## SrCd2O3 [Immm]
r2SCAN shifted to the HSE06 gap results
refractive index along the a axis at 589 nm: 2.24
n_b(589 nm): 2.21
refractive index n_c at 589 nm: 2.22

## Sr3In2N4 [C2/c]
r2SCAN shifted to the HSE06 gap results
n (λ = 589 nm, E at 36° to a): 2.68
refractive index (589 nm, 37° from c): 2.81
n_b(589 nm): 2.84

## CuCd2V2O8 [P-1]
r2SCAN shifted to the HSE06 gap results
refractive index (589 nm, 44° from c): 2.01
refractive index at 589 nm for light polarized at 26° to b: 2.10
n (λ = 589 nm, E at 14° to a): 2.18

## monazite lanthanum(III) phosphate
r2SCAN shifted to the HSE06 gap results
n_b(589 nm): 1.74
RI at 589 nm (close to the ab-plane normal): 1.75
n (λ = 589 nm, E at 5° to a): 1.78
observed: refractive index = 1.84 (monazite, at 589 nm, greatest principal value)

## CuMgScTe3 [P21/m]
r2SCAN+rVV10 shifted to the HSE06 gap results
refractive index (589 nm, 39° from c): 3.72
n_b(589 nm): 4.03
n (λ = 589 nm, E at 50° to a): 4.41

## K4TlI5 [I4/m]
r2SCAN+rVV10 shifted to the HSE06 gap results
index of refraction at 589 nm for light polarized perpendicular to the c-axis: 1.91
refractive index n_c at 589 nm: 1.95

## BiCdSe2Cl [C2/m]
r2SCAN+rVV10 shifted to the HSE06 gap results
refractive index (589 nm, 34° from c): 2.98
n (λ = 589 nm, E at 32° to a): 3.50
n_b(589 nm): 3.63

## BaBi2Al2O7 [R32]
r2SCAN shifted to the HSE06 gap results
index of refraction at 589 nm for light polarized perpendicular to the c-axis: 1.93
refractive index n_c at 589 nm: 1.85

## Li2BaPu2O7 [I4/mmm]
r2SCAN shifted to the HSE06 gap results
index of refraction at 589 nm for light polarized perpendicular to the c-axis: 2.24
refractive index n_c at 589 nm: 2.23

## Bi2CdHfO6 [R3]
r2SCAN shifted to the HSE06 gap + SOC results
index of refraction at 589 nm for light polarized perpendicular to the c-axis: 2.44
refractive index n_c at 589 nm: 2.34

## Mg2MnF6 [P4_2/mnm]
r2SCAN+U shifted to the HSE06 gap results
index of refraction at 589 nm for light polarized perpendicular to the c-axis: 1.42
refractive index n_c at 589 nm: 1.44

## chromium sesquiselenide [R-3c]
r2SCAN shifted to the HSE06 gap results
index of refraction at 589 nm for light polarized perpendicular to the c-axis: 3.61
refractive index n_c at 589 nm: 3.42

## Cs2Pb2Ti2O7 [P-3m1]
r2SCAN shifted to the HSE06 gap results
index of refraction at 589 nm for light polarized perpendicular to the c-axis: 2.00
refractive index n_c at 589 nm: 1.90

## Y3NbO7 [C222_1]
r2SCAN shifted to the HSE06 gap results
refractive index along the a axis at 589 nm: 2.10
n_b(589 nm): 2.10
refractive index n_c at 589 nm: 2.03

## C4H12AgCsN2O8S4 [C2/c]
r2SCAN+rVV10 shifted to the HSE06 gap results
n_b(589 nm): 1.65
n (λ = 589 nm, E at 53° to a): 1.66
refractive index (589 nm, 25° from c): 1.68

## PaRhSbH [P3m1]
r2SCAN shifted to the HSE06 gap + SOC results
index of refraction at 589 nm for light polarized perpendicular to the c-axis: 4.10
refractive index n_c at 589 nm: 4.36

## Sr2CdBiSb [Cmc2_1]
r2SCAN+rVV10 shifted to the HSE06 gap results
refractive index along the a axis at 589 nm: 4.39
n_b(589 nm): 4.13
refractive index n_c at 589 nm: 3.94

## Cs3La3ZrSe8 [R-3m]
r2SCAN+rVV10 shifted to the HSE06 gap results
index of refraction at 589 nm for light polarized perpendicular to the c-axis: 2.58
refractive index n_c at 589 nm: 2.35

## Li2FeO3 [C2]
r2SCAN+U shifted to the HSE06 gap results
refractive index (589 nm, 4° from c): 2.96
n_b(589 nm): 2.98
refractive index (589 nm, nearly ⊥ bc plane): 3.02

## PbVO3 [P4mm]
r2SCAN+U shifted to the HSE06 gap results
index of refraction at 589 nm for light polarized perpendicular to the c-axis: 2.26
refractive index n_c at 589 nm: 2.41

## BiGaV2O8 [P-3m1]
r2SCAN shifted to the HSE06 gap + SOC results
index of refraction at 589 nm for light polarized perpendicular to the c-axis: 2.21
refractive index n_c at 589 nm: 2.28

## TlMnTiCl6 [Cc]
r2SCAN+U+rVV10 shifted to the HSE06 gap results
n_b(589 nm): 1.90
n (λ = 589 nm, E at 16° to a): 1.90
refractive index (589 nm, 16° from c): 1.92

## Bi2MgSnO6 [P2_1/c]
r2SCAN shifted to the HSE06 gap + SOC results
n_b(589 nm): 2.46
RI at 589 nm (close to the ab-plane normal): 2.52
n (λ = 589 nm, E at 4° to a): 2.53

## C9H21AuBr5P [Cc]
r2SCAN+rVV10 shifted to the HSE06 gap results
refractive index (589 nm, 33° from c): 1.96
n_b(589 nm): 1.97
n (λ = 589 nm, E at 38° to a): 2.28

## SrLa2O4 [Pnma]
r2SCAN shifted to the HSE06 gap results
refractive index along the a axis at 589 nm: 2.01
n_b(589 nm): 2.04
refractive index n_c at 589 nm: 2.01

## GeSbTe3 [R-3]
r2SCAN+rVV10 shifted to the HSE06 gap results
index of refraction at 589 nm for light polarized perpendicular to the c-axis: 4.78
refractive index n_c at 589 nm: 4.68

## Na3Sm2TmSe6 [C2/m]
r2SCAN+rVV10 shifted to the HSE06 gap results
n(589 nm, E ⊥ ab): 2.42
n_b(589 nm): 2.60
refractive index along the a axis at 589 nm: 2.60

## GdNpCl6 [C2]
r2SCAN+rVV10 shifted to the HSE06 gap results
RI at 589 nm (close to the ab-plane normal): 1.71
n (λ = 589 nm, E at 31° to a): 1.75
refractive index at 589 nm for light polarized at 31° to b: 1.79

## Cs2CrVBr6 [C2/m]
r2SCAN+U+rVV10 shifted to the HSE06 gap results
n (λ = 589 nm, E at 20° to a): 1.83
refractive index at 589 nm for light polarized at 13° to b: 1.85
refractive index (589 nm, 17° from c): 1.88

## CeAl(BO3)2 [R-3]
r2SCAN+U shifted to the HSE06 gap results
index of refraction at 589 nm for light polarized perpendicular to the c-axis: 1.75
refractive index n_c at 589 nm: 1.70

## Na2PtS3 [C2/m]
r2SCAN shifted to the HSE06 gap results
n(589 nm, E ⊥ ab): 2.86
refractive index along the a axis at 589 nm: 3.40
n_b(589 nm): 3.45

## RaBAsO5 [P3121]
r2SCAN shifted to the HSE06 gap results
index of refraction at 589 nm for light polarized perpendicular to the c-axis: 1.71
refractive index n_c at 589 nm: 1.73